DFT results

higher manganese silicide Mn4Si7(110) surface, nonmagnetic calculation; PBEsol (remark: may be polar); surface formation energy: 2.58 J/m²